strontium gold arsenide SrAuAs (space group #187), (11$\bar{2}$0) slab, 6.7 Å film; r2SCAN+SOC (remark: doubtful: it includes the strain energy of another functional's geometry); surface energy σ 0.9 J/m2
magnesium silver indium selenide MgAgInSe$_3$ (space group #8), (010) slab, 6.4 Å film; hybrid DFT (HSE06); surface energy σ 0.4 J/m2